Calculated properties

Within DD-PBE0 on HSE06 geometries, La on Hf's site next to interstitial Li in monoclinic HfO2 [P21/c] (charge +2, spin 1, about C1 symmetry, nucleus: O with 3 Hf at 2.11 to 2.26 Å, 1 O at 2.22 Å and 1 Li at 2.26 Å, 2.22 Å from the atom with the most spin) is found to have a ¹⁷O hyperfine coupling (A_xx + A_yy + A_zz)/3 of -30.4 MHz, an axial component of the ¹⁷O hyperfine tensor, (A∥ − A_iso)/2 of -33.8 MHz, a ¹⁷O quadrupolar coupling constant C_Q of -6.98 MHz and a Voronoi atomic spin population ρ of 0.418 electrons.
Within rev-vdW-DF2, AlH(CH3)2 on PF3-covered, Al-terminated RuAl(100) (PF3 coverage 1.9 nm⁻²) (1.07 nm² cell) (remark: it may split as it lands) is found to have a sum of net atomic Bader charges over the adsorbate of -0.27 e, a work function shift upon adsorption of -0.16 eV and a highest harmonic wavenumber of the adsorbate of 3007 cm⁻¹.
the reactant complex (RC) for the abstraction HfCl4(g) + GeH3(g) → HfCl3(g) + GeH3Cl(g) (doublet) was studied in r²SCAN-D4//ωB97X-D3(BJ) (remark: not checked against measurements; strong spin-orbit coupling is left out), where its ΔH(298 K) relative to separated reactants equals -20.3 kJ mol⁻¹.
Within DD-RSH-CAM, the Na(Zn) defect in cubic ordered ZnSe0.25S0.75 [P-43m, No. 215] (an ordered alloy) (remark: a charge may not be stable; a lower state may be missing; a further charge may be stable; this method missed its lab check) is found to have a most positive stable charge state of 3 e.
Within HSE06 on r²SCAN geometries, a Zn atom (bonded to 4 O at 1.92 to 2.07 Å) (the higher in coupling of 2 such) in a-In-Zn-O (cation ratio In:Zn = 1:5) (defect-free, quenched sample 6) (remark: such values missed their lab check; a learned potential made the glass) is found to have a QCC C_Q for Zn-67 of 25.9 MHz.
the nonpolar orthorhombic Pbcn polymorph of Hf0.5Zr0.5O2 at cation fractions of 6.25% Y and 6.25% Ta (clamped to the polar phase's (001) plane at -2% biaxial strain, in its own lowest orientation, one quasi-random Hf14Zr14Y2Ta2O64 cell) was studied in r²SCAN+rVV10, where its average volume per cation equals 36.47 Å³ and its σ_in-plane, mean (+ tensile, − compressive) equals -2.7 GPa.
Those unreacted O-H bonds that were held in place (4 per cell) around the step O-H* + MoO2Cl2 → O-MoO2Cl* + HCl on hydroxylated bixbyite Y2O3(111) surface with 3.1 bridging OH/nm² (1.9 nm² cell) was studied in finite-field PBEsol (remark: not checked against measurements; each bond is taken as a local mode), where its sum of the infrared intensities of their stretching vibrations before the step, for light polarized along the surface normal equals 44 km/mol.
An O atom (bonded to 4 Zn; 3.37 Å from the defect) at interstitial H (charge -1; as H on metal; nearest metals Zn at 1.7 Å, Zn at 1.7 Å, Zn at 2.6 Å, Zn at 2.7 Å and Zn at 2.9 Å) in a-In-Zn-O (cation ratio In:Zn = 1:2) was studied in DFT-r2SCAN (remark: such values missed their lab check; a learned potential made the glass; usually not the lowest form at this charge; includes a lasting rearrangement of the glass), where its C_Q(¹⁷O) equals -3.11 MHz and its electric field gradient asymmetry parameter equals 0.65.
Within DFT-PBEsol, Li on C's site in 4H-SiC [P63mc] (4H polytype, quasi-cubic (k) C site, charge +1, Li relaxed off the site, like an interstitial beside a vacancy) (remark: from a small supercell, whose images affect the defect strongly; sensitive to a small gap between the defect's levels) is found to have an on-site spring constant k_min of lithium in the most compliant direction of 7.6 eV/Å², an on-site force constant of Li along the intermediate principal axis of 13.3 eV/Å² and an on-site IFC of Li (stiffest axis) of 13.8 eV/Å².
Within RPBE on rescaled r²SCAN geometries, C interstitial migration in tetragonal TiAlN2 [I41/amd, No. 141] (at rest C takes a site of N and pushes that atom out) (remark: not checked against measurements) is found to have a migration energy for three-dimensional diffusion excluding zero-point energy of 2.30 eV and an E_m for 3D diffusion (incl. r2SCAN ZPE) of 2.25 eV.
Within RPBE//r²SCAN+rVV10, the reaction Y-O-H* + LaCp3 → Y-O-La(C5H5)2* + CpH (next cycle's ligand exchange; following O-H* + YCp3 → O-Y(C5H5)2* + CpH and then O-Y(C5H5)2* + H2O → O-Y(C5H5)(OH)* + CpH and then O-Y(C5H5)(OH)* + H2O → O-Y(OH)2* + CpH; the grafted Y is bonded to three O and one OH of the surface) on α-cristobalite SiO2(101) with 4.9 single silanols per nm² (1.63 nm² cell) (remark: not checked against measurements; a surface group had already gained or lost an atom, unlike in the equation; the starting fragment isn't quite the equation's) is found to have a reactant adsorption energy (negative if bound) of -0.45 eV, an E(separated products) − E(separated reactants) of 0.29 eV, an overall reaction energy at the most favourable site found (isolated reactants → isolated products) of -0.40 eV, a ΔE_rxn from separated reactants to products still adsorbed on the surface of 0.22 eV and a desorption energy of the gas-phase product of 0.07 eV.
Within DFT-r2SCAN, a Zn atom (bonded to 4 O; 3.96 Å from the defect) at interstitial H (charge +1; as a hydroxyl; nearest metals Zn at 2.5 Å, In at 2.5 Å, In at 2.8 Å, In at 2.9 Å and Ga at 2.9 Å) in amorphous In-Ga-Zn oxide (In:Ga:Zn = 3:1:2) (remark: such values missed their lab check; a learned potential made the glass) is found to have a QCC C_Q for Zn-67 of 16.5 MHz and an electric field gradient asymmetry parameter of 0.12.
Si-C bond rupture in the SiF3-CH2F model cluster by HF2⁻(aq), representing a pristine or plasma-processed low-k film (3 further explicit waters, etchant at 1 mol/L, associative path) was studied in ωB97M-V/SMD//B3LYP-D4 (remark: this method missed its lab check), where its ΔG(INT1, adduct) at 25 °C relative to separated reactants equals -29.0 kJ mol⁻¹, its G_rel of the second TS (H transfer and Si–F bond formation, 25 °C, zero at the isolated reactants) equals -4.7 kJ mol⁻¹, its Gibbs free energy of the second intermediate (adduct) relative to the separated reactants at 25 °C equals -17.2 kJ mol⁻¹, its Gibbs energy of the third transition state relative to the separated reactants (Si-C breaks and 2 H transfers, 25 °C) equals 66.4 kJ/mol and its product-complex free energy at 25 °C, referenced to the free reactants equals -162.2 kJ mol⁻¹.
The Zn(Si)-Sn(Si) associate in elemental silicon (in its lowest form at each charge) was studied in DFT-r2SCAN (remark: the spin is unsure), where its relaxation volume of the defect with charge 0 equals 12.1 Å³, its dE_f/dε for biaxial strain in the (001) plane, tension positive, q = 0 equals -92 meV/%, its lowest slope of formation energy vs. tensile strain among defect orientations, uniaxial stress along [110], charge 0 equals -100 meV/% and its dE_f/dε for uniaxial stress ∥ [110] (ε > 0 in tension, q = 0, max. over orientations) equals 14 meV/%.
Within r²SCAN ΔSCF on r²SCAN+rVV10 geometries, an F atom (in CF2; bonded to C; one of 2 alike) of reacted CF2 (inserted into a surface Si-N bond) on amorphous Si2N2O with surface densities of 1.7 NH2, 3.4 OH and 3.4 NH per nm² (coverage 0.85 per nm²) (remark: not checked against measurements; one small patch, and a learned potential made the glass; the surface is metastable, as it has a lower form; other products may be lower) is found to have a F 1s binding energy shift relative to F bonded to C in gas-phase CF2 of -4.33 eV, an initial-state contribution to the F 1s core-level shift relative to F bonded to C in gas-phase CF2 of -2.30 eV and a screening contribution to the F 1s binding energy shift with respect to F bound to C in gaseous CF2 of -2.03 eV.
Within PBEsol on HSE06 geometries, the Nb(Zr)-Cl(O) associate in monoclinic zirconium oxide [P21/c, No. 14] (charge -1, spin 1/2, on the O site with 3 Zr at a mean 2.09 Å, about C1 symmetry, nucleus: O with 3 Zr at 2.12 to 2.18 Å and 1 Nb at 2.20 Å, 2.2 Å from the atom with the most spin) is found to have a ¹⁷O hyperfine coupling (A_xx + A_yy + A_zz)/3 of 0.10 MHz, an axial component of the ¹⁷O hyperfine tensor, (A∥ − A_iso)/2 of -5.07 MHz, a ¹⁷O quadrupolar coupling constant C_Q of -0.81 MHz and a Voronoi atomic spin population ρ of 0.046 electrons.